Computed values

an As vacancy near the interface of HfO2 on In-terminated InAs(001), 5.0 Å into the InAs from interface 1, the upper cation-terminated (001) face of InAs against HfO2, at a site bonded to 4 In by r²SCAN (remark: one site in one model; one charge is only metastable; the same calculation in HSE06 missed its lab check) -> trap energy E_T − E_V for the -1/-2 transition, with respect to the InAs valence band 0.85 eV
near-interface oxygen vacancy in the Al2O3/In-terminated InAs(001) stack, 4.5 Å into the amorphous Al2O3 from interface 2, the lower cation-terminated (001) face of InAs against Al2O3, at a site bonded to 3 Al by TASK (remark: one site in one model; one charge is only metastable; includes a wider rearrangement of the stack; a nearby site is lower; a lower state of another sort isn't counted; a lower structure may be missing; the same calculation in HSE06 missed its lab check) -> trap energy E_T − E_V for the +2/+1 transition, with respect to the InAs valence band 2.93 eV, trap energy E_T − E_V for the +2/0 transition, with respect to the InAs valence band 1.69 eV